Computed values

Calculations on Ag4Gd3Li (Im-3m, #229) with PET-OMat-S (machine-learned potential) (remark: doubtful: the cell and its end members may not have kept one structure) yield a mixing enthalpy with respect to Pm-3m GdAg and Pm-3m LiAg of 55.04 meV per atom.